First-principles data

compound, system, method, remark, Hf 4f7/2 CLS (reference: Hf bonded to 4 N in gas-phase TDMAHf) [eV], ΔBE_initial(Hf 4f7/2) vs. Hf bonded to 4 N in gaseous Hf(NMe2)4 [eV], screening contribution to the Hf 4f7/2 binding-energy shift relative to gas-phase tetrakis(dimethylamido)hafnium (Hf bonded to 4 N) [eV]
clean anatase TiO₂(101) surface, "Hf atom (in C4H12HfN2; bonded to 2 N, and to 4 O of the surface) of the adsorbed product of the step Hf(NMe2)3* → Hf(NMe2)2* + NMe2* (earlier: Hf(NMe2)4 dissociates at its bond to NMe2), at a coverage of 0.86/nm²", r2SCAN ΔSCF on r2SCAN+rVV10 geometries, not checked against measurements; the product may have lower forms; less sure for a transition metal in a compound, 1.41, 2.40, -0.99